DFT results

AlB2 (space group No. 191), -3% (0001) biaxial strain by DFT-PBEsol → N(E) within ~0.2 eV of EF 0.126 states/eV per atom, strain energy per atom 33.76 meV/atom, average in-plane normal stress (+ tensile, − compressive) -21.63 GPa
AgCuCl2 (space group No. 156), +3.6% (0001) biaxial strain by DFT-PBE → atomic volume 24.2 Å³/atom
HfTaC2 (space group No. 166), -1.5% (0001) biaxial strain by DFT-PBE → atomic volume 11.6 Å³/atom
HgS (space group P63mc) by DFT-PBE → ρ_calc 7.145 g cm⁻³, average nearest-neighbor distance 2.598 Å, lattice parameter a 4.244 Å, c 27.73 Å, mean bond length between the Hg site and its 4 nearest neighbours 2.599 Å; vs observed: HgS (trigonal, red, P3121): density 8.1 g/cm³ (293 K)
Zr2Te3 (space group R-3), +1% uniaxial strain along [0001] by DFT-PBEsol → atomic volume 27.2 Å³/atom
SnCl2, sheet, on the lattice of PbCl2 by DFT-PBEsol → average nearest-neighbor distance 2.856 Å, thickness excluding van der Waals radii 2.870 Å, mean bond length between the Sn site and its 6 nearest neighbours 2.856 Å
In6Se7 (space group No. 11), -2.25% (100) biaxial strain by DFT-PBEsol → strain energy per atom 5.842 meV/atom, average in-plane normal stress (+ tensile, − compressive) -1.649 GPa
BaPbZr2O6 (space group No. 25), under uniaxial strain of +1.5% in the [001] direction by DFT (LDA) (remark: doubtful) → harmonic mean of the directional hole effective masses 1.784 m_e